DFT results

Sc3Co2In4 [P-6]; r²SCAN; elongation of the equilibrium shape 1.02; flatness of the equilibrium shape 1; share of the equilibrium shape on its main form of face 57 %; mean surface energy of the equilibrium shape 1.23 J/m²; formation energy of a 5 nm particle -0.210 eV per atom; sphericity of the equilibrium shape 0.95
Sn<sub>2</sub>Ag<sub>3</sub> [Cmce]; r2SCAN+rVV10; density 8.81 g/cm³; energy above competing phases 134 meV/atom; cohesive energy 3.15 eV/atom; states at Fermi level 0.34 per eV per atom
purple plague (AuAl2) [Fm-3m], (100) surface; r²SCAN; surface energy 1.58 J/m2
calcium tetraboride (CaB<sub>4</sub>) [P4/mbm], (211) surface plane; r2SCAN+rVV10; work function 4.08 eV
rhombohedral perovskite lanthanum gallate; r2SCAN+rVV10; energy of formation -3.04 eV/atom
Ca3AuN [Pm-3m]; r2SCAN+rVV10; energy of formation -0.85 eV/atom
double perovskite MoLa<sub>2</sub>LiO<sub>6</sub>; r2SCAN+U; largest atomic moment 0.51 μB; magnetisation 0.09 T; lead of parallel spins over the best other order 1 meV per magnetic atom
Sn<sub>8</sub>Zn<sub>3</sub>Cd<sub>4</sub>NiSb<sub>16</sub> [I-4]; r2SCANh; volume 32.4 Å³/atom
tetradymite (Bi14Te13S8) [R-3]; r2SCAN+D4; energy of formation -0.33 eV/atom
ZnCN2 [I-42d]; G₀W₀@r2SCAN, before the exciton; computed band gap by G0W0, before the exciton 5.66 eV
AgCeP<sub>4</sub>O<sub>12</sub> [P2<sub>1</sub>/c]; r2SCAN+U; shear modulus 30 GPa; Young's modulus 74 GPa
Tb2CuGe4O12 [P-1]; r²SCAN (remark: 4f moments left out; the magnetic order is undecided); net moment 0.00 μB/atom
Cs2PdI6O18 [R-3]; r²SCAN; net moment 0.00 μB/atom
sinoite (disilicon dinitride oxide); derived from r2SCAN, and from the RPA on the lowest face (on RPBE's orbitals, with r2SCAN's relaxation); Griffith toughness by the RPA 1.01 MPa √m
ilmenite-type zinc metastannate, ion: H, by: interstitial, directions: 1; HSE06 (on a learned potential's structures, which DFT didn't relax again where its forces were small, with any size correction from that potential's own relaxations, and in HSE06's lattice); migration barrier for interstitial H along the easiest path, by HSE06 0.661 eV
AgCu<sub>4</sub>Zr [F-43m]; r²SCAN; bulk modulus 152 GPa
Mo<sub>2</sub>Ba<sub>3</sub>O<sub>9</sub> [R-3c]; HSE; net moment 0.00 μB/atom
B1 zinc oxide, interstitial P atom; a hydrogen-like model (on r2SCAN's band mass) (remark: a hydrogen-like estimate); defect's donor level, below the conduction-band bottom 0.01 eV
Ba<sub>3</sub>Sb<sub>2</sub>O(010) surface [Pbam]; r2SCAN+rVV10; ionization energy 1.84 eV
cementite-type Pd<sub>3</sub>P; r²SCAN; computed band gap 0.00 eV; vs measured: band gap 0 eV (Fe3C type, oP16, a metal, no gap)
V<sub>2</sub>B<sub>3</sub> [Cmcm], isolated Cd solute atom; r²SCAN; heat of solution of Cd on V's site 3.92 eV; heat of solution of Cd on V's site at saturation 3.92 eV; change of volume by one atom of Cd on V's site 7.2 Å³
ordered Ga<sub>0.75</sub>Al<sub>0.25</sub>N [Pm], neutral vacant N site; r²SCAN; change of the net moment by a vacancy 1 μB
KInS2 [P63/mmc]; r²SCAN; net moment 0.00 μB/atom
ReCd11As24 [C222]; r²SCAN; volume 25.1 Å³/atom